Simulation summary

| Crystal | Case | Functional | Remark | Quadrupole coupling C_Q of ⁷¹Ga [MHz] |
|---|---|---|---|---|
| amorphous Ga2O3 | Ga atom (bonded to 5 O at 1.86 to 2.15 Å), defect-free, quenched sample 4 | LAK on r2SCAN geometries | such values missed their lab check; a learned potential made the glass | -11.9 |